DFT results

gas-phase abstraction Rh(C2H4)2(acac) + OH → Rh(CH3C(O)CHC(CH2)O)(C2H4)2 + H2O, acac: acetylacetonate by PW6B95-D3(BJ)//ωB97X-D3(BJ) (remark: the same calculation in ωB97M-V missed its lab check on transition metals' reaction enthalpies) -> reaction enthalpy at 298 K -98.8 kJ/mol